DFT results

Al (space group Fm-3m), (001) surface, 6.0 Å film by GGA-PBEsol -> nearest-neighbor distance averaged over all atoms 2.838 Å, vertical distance between the film's topmost and bottommost nuclei 4.160 Å, separation of the closest pair of atoms 2.838 Å
orthorhombic HfPtSi (space group Pnma), (010) surface, 7.7 Å film by GGA-PBEsol -> nearest-neighbor distance averaged over all atoms 2.506 Å, vertical distance between the film's topmost and bottommost nuclei 6.220 Å, separation of the closest pair of atoms 2.359 Å
orthorhombic Nb₂AsP (space group Imm2), (010) surface, 5.2 Å film by GGA-PBE -> nearest-neighbor distance averaged over all atoms 2.519 Å, vertical distance between the film's topmost and bottommost nuclei 3.422 Å, separation of the closest pair of atoms 2.461 Å
Ir2P, (111) film, about 10 Å thick, with Ru for the outermost Ir by GGA-PBE -> nearest-neighbor distance averaged over all atoms 2.400 Å, vertical height h between the lowest and highest atoms 7.902 Å, distance from a substituted site to the nearest host atom in the film 2.396 Å